First-principles data

homoepitaxial Au adatom at a close-packed step on Au(100); r²SCAN+rVV10; nearest-neighbour distance to Au at the foot of the step: 2.72 angstrom; Bader charge at the step's foot: -0.07 e; magnitude of the Hirshfeld-partitioned spin moment at the step foot: 0.00 Bohr magnetons